Computed values

[GGA-PBEsol] Co2MnPd (P4/nmm) (remark: without LO-TO splitting): highest-frequency Γ mode without LO–TO splitting = 276 cm⁻¹
[MACE-MPA-0 (machine-learned potential)] BiTiSr2S6 (R-3) (remark: without LO-TO splitting): highest-frequency Γ mode without LO–TO splitting = 330 cm⁻¹